{"compound": "SrAu5", "space_group": "P6/mmm", "system": "under uniaxial strain of -1.5% in the [0001] direction", "method": "PET-OMat-S (machine-learned potential)", "energy relative to the unstrained cell [meV/atom]": 0.879, "uniaxial stress, positive in tension [GPa]": -0.836}
{"compound": "MoVTe4", "space_group": "P-6m2", "system": "under biaxial strain of +1.5% in the (0001) plane", "method": "rev-vdW-DF2", "density of states within about 0.2 eV of the Fermi level [states/eV per atom]": 0.302, "spin polarisation near the Fermi level [%]": -40.72, "largest spin moment on one atom [μB]": 0.855, "energy relative to the unstrained cell [meV/atom]": 4.411, "mean in-plane stress, positive in tension [GPa]": 1.836}